clean monoclinic HfO₂(001) surface, surface Hf atom (bonded to 7 O; 1.2 Å below the adsorbate-free surface's top heavy atom) beside reacted F2 (split into 2 × F (on Hf)), θ = 0.95 nm⁻² by PBEsol ΔSCF on r²SCAN+rVV10 geometries (remark: its lab check passed, but had no case like this; the surface is metastable, as it has a lower form; other products may be lower; less sure for a transition metal in a compound) => E_B(Hf 4f7/2) − E_B(substrate Hf 4f7/2) -0.10 eV